First-principles data

Compound  Symmetry  Theory  Maximum static nonlinear optical coefficient d over all directions for parallel polarisations [pm/V]  Static powder SHG coefficient [pm/V]
SrCaAl2Si2N6  P1  r2SCAN, static, by perturbation theory  3.54  1.81